Calculated properties

When SrCuNiZn2 (space group Cmcm) is calculated with r²SCAN (remark: without LO-TO splitting), the maximum zone-center phonon frequency (no LO-TO splitting) is 210 cm^-1.